According to HSE06 ΔSCF on r2SCAN+rVV10 geometries, an O atom (bonded to 2 O) of intact adsorbed O3 on GaN(10-10) (clean surface) (coverage 1.01 per nm²) (remark: its lab check passed, but had no case like this; at best metastable, as a reacted form is lower; less sure, as electrons probably drifted into a level that the hole pulls down) has an O 1s core-level binding energy (CLBE, from the surface's pre-adsorption vacuum level, aligned to one measured peak) of 538.46 eV. At the PBEsol ΔSCF on r2SCAN+rVV10 geometries level, a surface O atom (bonded to Si, and to Sb of the adsorbate; 0.4 Å below the adsorbate-free surface's top heavy atom) beside the adsorbed product of the step O-SbCl2* + H2O → O-SbCl(OH)* + HCl (earlier: SbCl3 binds at O-H and loses Cl as HCl) on OH-terminated α-cristobalite SiO2(101) bearing 4.9 single Si–OH groups per square nanometer (coverage 0.61 per nm²) (remark: its lab check passed, but had no case like this; the product may have lower forms; less sure, as electrons probably drifted into a level that the hole pulls down) shows an O 1s core-level binding energy (CLBE, from the surface's pre-adsorption vacuum level, aligned to one measured peak) of 537.24 eV and an O 1s core-level shift with respect to the substrate line of -0.71 eV. At the PBEsol ΔSCF on r2SCAN+rVV10 geometries level, a surface O atom (bonded to 3 Hf, and to Si of the adsorbate; 1.4 Å below the adsorbate-free surface's top heavy atom) beside intact adsorbed SiH2(NMe2)2 on hydroxylated m-HfO2(-111) slab with 2.3 singly coordinated and 2.3 bridge-bonded OH groups per nm² of surface (coverage 0.76 per nm²) (remark: its lab check passed, but had no case like this; a bond of the surface opens) shows an O 1s core-level binding energy (CLBE, from the surface's pre-adsorption vacuum level, aligned to one measured peak) of 536.09 eV and an O 1s core-level shift with respect to the substrate line of 0.74 eV. According to RPBE ΔSCF on r2SCAN+rVV10 geometries, a surface O atom (bonded to 3 Ti, and to Al of the adsorbate; level with the adsorbate-free surface's top heavy atom; one of 2 alike) beside the adsorbed product of the step O-H* + AlMe3 → O-AlMe2* + CH4 on TiN(111), with a full layer of O in the places of the next N, and H on one O in three (coverage 1.08 per nm²) (remark: its lab check passed, but had no case like this; an idealized termination; the product may have lower forms) has an O 1s BE (vs. EF, one-point calibration to experiment) of 530.73 eV. At the PBEsol ΔSCF on r2SCAN+rVV10 geometries level, an O atom (in O2; bonded to O, and to Ge of the surface; one of 2 alike) of reacted O3 (split into O (on Ge) and O2 (on Ge)) on (2×1)-reconstructed Ge(100) surface with one Ge–OH and one Ge–H per dimer, all Ge–OH on the same side of the row (coverage 0.78 per nm²) (remark: other products may be lower; less sure, as electrons probably drifted into a level that the hole pulls down) shows an O 1s core-level binding energy (CLBE, from the surface's pre-adsorption vacuum level, aligned to one measured peak) of 536.20 eV. At the r2SCAN ΔSCF on r2SCAN+rVV10 geometries level, a surface O atom (bonded to 2 Al; 3.7 Å below the adsorbate-free surface's top heavy atom) beside reacted MeOH (split into CH3O (on Al) and H (on O)) on bare non-crystalline Al2O3 (coverage 0.90 per nm²) (remark: one small patch, and a learned potential made the glass; other products may be lower) shows an O 1s core-level binding energy (CLBE, from the surface's pre-adsorption vacuum level, aligned to one measured peak) of 535.54 eV, an O 1s core-level shift with respect to the substrate line of -1.33 eV, an O 1s CLS in the initial-state approximation, relative to the substrate peak of -1.27 eV and a ΔBE_final(O 1s) vs. substrate peak of -0.06 eV. At the PBEsol ΔSCF on r2SCAN+rVV10 geometries level, a surface O atom (bonded to 2 La, and to Si of the adsorbate; accepting an H bond from O; level with the adsorbate-free surface's top heavy atom) beside the adsorbed product of the step O-H* + SiH3(NiPr2) → O-SiH3* + HNiPr2 on hydroxylated hexagonal La2O3(0001), with 10.0 OH per nm² (coverage 0.83 per nm²) (remark: its lab check passed, but had no case like this; one of several forms of this termination; the surface is metastable, as it has a lower form; the product may have lower forms; a little less sure, as it converged slowly) shows an O 1s core-level binding energy (CLBE, from the surface's pre-adsorption vacuum level, aligned to one measured peak) of 534.27 eV. According to r2SCAN ΔSCF on r2SCAN+rVV10 geometries, a surface O atom (bonded to 2 H and 3 Mg; donating an H bond to F, donating an H bond to O; 0.2 Å above the adsorbate-free surface's top heavy atom) beside intact adsorbed WF6 on MgO(111) after surface hydroxylation, with 13.1 OH/nm² in bridging positions (coverage 1.09 per nm²) (remark: its lab check passed, but had no case like this; at best metastable, as a reacted form is lower; a bond of the surface opens) has an O 1s core-level binding energy (CLBE, from the surface's pre-adsorption vacuum level, aligned to one measured peak) of 536.36 eV, an O 1s core-level shift with respect to the substrate line of 4.13 eV, an O 1s CLS in the initial-state approximation, relative to the substrate peak of 3.12 eV and a ΔBE_final(O 1s) vs. substrate peak of 1.01 eV. At the HSE06 ΔSCF on r2SCAN+rVV10 geometries level, a surface O atom (bonded to H and 3 Zn; level with the adsorbate-free surface's top heavy atom) beside reacted H2S (split into SH (on Zn) and H (on O)) on clean wurtzite ZnO(10-10) (coverage 0.75 per nm²) (remark: its lab check passed, but had no case like this; other products may be lower) shows an O 1s core-level binding energy (CLBE, from the surface's pre-adsorption vacuum level, aligned to one measured peak) of 537.57 eV and an O 1s core-level shift with respect to the substrate line of 2.19 eV. According to r2SCAN ΔSCF on r2SCAN+rVV10 geometries, a surface O atom (bonded to H and Zr; accepting an H bond from N; 0.4 Å above the adsorbate-free surface's top heavy atom) beside intact adsorbed (3-aminopropyl)triethoxysilane on hydroxylated monoclinic ZrO2(-111), with 4.5 bridging OH per nm² (coverage 0.75 per nm²) (remark: its lab check passed, but had no case like this; a bond of the surface opens) has an O 1s core-level binding energy (CLBE, from the surface's pre-adsorption vacuum level, aligned to one measured peak) of 535.47 eV, an O 1s core-level shift with respect to the substrate line of 0.81 eV, an O 1s CLS in the initial-state approximation, relative to the substrate peak of -0.16 eV and a ΔBE_final(O 1s) vs. substrate peak of 0.97 eV. According to RPBE ΔSCF on r2SCAN+rVV10 geometries, an O atom (bonded to C and Ti, and to Si of the surface; one of 3 alike) of intact adsorbed Ti(OMe)4 on CoSi2(111) (bare, Si-Co-Si termination) (coverage 0.91 per nm²) (remark: its lab check passed, but had no case like this) has an O 1s BE (vs. EF, one-point calibration to experiment) of 532.76 eV. At the PBEsol ΔSCF on r2SCAN+rVV10 geometries level, an O atom (in HO4Ru; bonded to Ru, and to Si of the surface; O-Ru 1.99 Å, O-surface Si 1.63 Å) of reacted RuO4 (split into HO3Ru (with H from the slab, on Si) and O (on Si)) on Si(110) surface with each outermost Si atom capped by one H atom (coverage 0.80 per nm²) (remark: its lab check passed, but had no case like this; other products may be lower) shows an O 1s core-level binding energy (CLBE, from the surface's pre-adsorption vacuum level, aligned to one measured peak) of 533.94 eV. At the PBEsol ΔSCF on r2SCAN+rVV10 geometries level, a surface O atom (bonded to Ga and In; 2.8 Å below the adsorbate-free surface's top heavy atom) beside the adsorbed product of the step O-H* + O-AlMe(OiPr)* → (O)2Al(OiPr)* + CH4 (earlier: AlMe2(OiPr) monomer binds at O-H and loses Me as CH4) on amorphous InGaZnO4 with a surface OH density of 6.9 nm⁻² (coverage 0.86 per nm²) (remark: its lab check passed, but had no case like this; one small patch, and a learned potential made the glass; the surface is metastable, as it has a lower form; the product may have lower forms) shows an O 1s core-level binding energy (CLBE, from the surface's pre-adsorption vacuum level, aligned to one measured peak) of 534.35 eV and an O 1s core-level shift with respect to the substrate line of -0.30 eV. At the PBEsol ΔSCF on r2SCAN+rVV10 geometries level, an O atom (bonded to C and Hf; one of 2 alike) of intact adsorbed Hf(OtBu)4 on clean Cu(111) surface (coverage 0.67 per nm²) (remark: its lab check passed, but had no case like this) shows an O 1s BE (vs. EF, one-point calibration to experiment) of 531.08 eV. According to PBEsol ΔSCF on r2SCAN+rVV10 geometries, a surface O atom (bonded to Ti, and to Ti of the adsorbate; 0.4 Å above the adsorbate-free surface's top heavy atom) beside the adsorbed product of the step O-TiCl3* + H2O → O-TiCl2(OH)* + HCl (earlier: TiCl4 binds at O-H and loses Cl as HCl) on hydroxylated anatase TiO2 (001) facet with 4.7 singly coordinated OH groups per nm² (coverage 0.78 per nm²) (remark: its lab check passed, but had no case like this; the real surface's full reconstruction is left out; the product may have lower forms) has an O 1s core-level binding energy (CLBE, from the surface's pre-adsorption vacuum level, aligned to one measured peak) of 535.83 eV and an O 1s core-level shift with respect to the substrate line of 0.14 eV. According to PBEsol ΔSCF on r2SCAN+rVV10 geometries, an O atom (in C3H7O; bonded to C, and to 3 Mo of the surface) of reacted Ti(OiPr)4 (split into C9H21O3Ti (on Mo and O) and C3H7O (on Mo)) on Mo(110)-(2×1)-O (θ = 1/2, 3-fold hollow sites) (coverage 0.55 per nm²) (remark: its lab check passed, but had no case like this; other products may be lower) has an O 1s BE (vs. EF, one-point calibration to experiment) of 532.04 eV. At the PBEsol ΔSCF on r2SCAN+rVV10 geometries level, an O atom (in a molecule with no bond to the surface; bonded to C and Hf; O-C 1.42 Å, O-Hf 1.91 Å) of intact adsorbed Hf(OtBu)4 on β-Si3N4 (0001) with surface densities of 6.0 nm⁻² for NH2 and 6.0 nm⁻² for NH (coverage 0.67 per nm²) (remark: its lab check passed, but had no case like this) shows an O 1s core-level binding energy (CLBE, from the surface's pre-adsorption vacuum level, aligned to one measured peak) of 536.23 eV. According to r2SCAN ΔSCF on r2SCAN+rVV10 geometries, a surface O atom (bonded to 2 Ga, and to Ga of the adsorbate; 1.8 Å below the adsorbate-free surface's top heavy atom) beside the adsorbed product of the step O-GaMe2* + N2O → O-GaMe(OMe)* + N2 (earlier: GaMe3 binds at O-H and loses Me as CH4) on hydroxylated (010) face of beta-Ga2O3 bearing 5.8 terminal and 5.8 bridging OH groups per square nanometer (coverage 0.73 per nm²) (remark: its lab check passed, but had no case like this; the product may have lower forms) has an O 1s core-level binding energy (CLBE, from the surface's pre-adsorption vacuum level, aligned to one measured peak) of 536.23 eV, an O 1s core-level shift with respect to the substrate line of 0.49 eV, an O 1s CLS in the initial-state approximation, relative to the substrate peak of 0.38 eV and a ΔBE_final(O 1s) vs. substrate peak of 0.11 eV. According to PBEsol ΔSCF on r2SCAN+rVV10 geometries, a surface O atom (bonded to 2 Ta, and to Ta of the adsorbate; 1.9 Å below the adsorbate-free surface's top heavy atom) beside the adsorbed product of the step O-Ta(NMe2)4* + H2O → O-Ta(NMe2)3(OH)* + HNMe2 (earlier: Ta(NMe2)5 binds at O-H and loses NMe2 as HNMe2) on amorphous Ta2O5 with a surface OH density of 4.7 nm⁻² (coverage 0.79 per nm²) (remark: its lab check passed, but had no case like this; one small patch, and a learned potential made the glass; the surface is metastable, as it has a lower form; the product may have lower forms) has an O 1s core-level binding energy (CLBE, from the surface's pre-adsorption vacuum level, aligned to one measured peak) of 535.29 eV and an O 1s core-level shift with respect to the substrate line of -0.05 eV. At the r2SCAN ΔSCF level, an added O atom (bonded to 3 Ti at 2.20 to 2.27 Å and 2 Zr at 2.23 to 2.34 Å; 1.4 Å outside the electrode's outer plane that the polarization points towards) at interstitial O (1.4 Å outside the electrode's outer plane that the polarization points towards) in a stack of o-phase Hf0.5Zr0.5O2 MIM stack with TiN(111) as both electrodes (remark: atoms' shifts narrowly missed their lab check; one small model of the interface; the stack's own moments are left out; the oxide's binding energies are probably too high) shows a Fermi-level-referenced O 1s binding energy (calibrated with one measured line) of 531.38 eV. At the r2SCAN ΔSCF on r2SCAN+rVV10 geometries level, an O atom (bonded to C, and to Co of the surface; one of 2 alike) of intact adsorbed tricarbonyl(1,3-cyclohexadiene)ruthenium on clean Co(0001) surface (coverage 1.19 per nm²) (remark: its lab check passed, but had no case like this) shows an O 1s BE (vs. EF, one-point calibration to experiment) of 530.80 eV. According to RPBE ΔSCF on r2SCAN+rVV10 geometries, an O atom (in CH2O; bonded to C, and to 2 Ta of the surface) of the adsorbed product of the step OMe* → H2C=O* + H* (earlier: OMe is adsorbed alone) on clean Ta(110) surface (coverage 0.81 per nm²) (remark: the product may have lower forms) has an O 1s BE (vs. EF, one-point calibration to experiment) of 531.52 eV. According to RPBE ΔSCF on r2SCAN+rVV10 geometries, an O atom (bonded to C; O-C 1.17 Å; one of 3 alike) of intact adsorbed Mo(CO)6 on clean Pt(111) surface (coverage 0.94 per nm²) (remark: its lab check passed, but had no case like this; at best metastable, as a reacted form is lower) has an O 1s BE (vs. EF, one-point calibration to experiment) of 531.28 eV. According to PBEsol ΔSCF on r2SCAN+rVV10 geometries, an O atom (bonded to H and O, and to Si of the surface) of intact adsorbed H2O2 on buckled-dimer Si0.5Ge0.5(100)p(2×2) surface without adsorbates (coverage 0.82 per nm²) (remark: one random arrangement of the alloy; at best metastable, as a reacted form is lower; less sure, as electrons probably drifted into a level that the hole pulls down) has an O 1s core-level binding energy (CLBE, from the surface's pre-adsorption vacuum level, aligned to one measured peak) of 539.08 eV.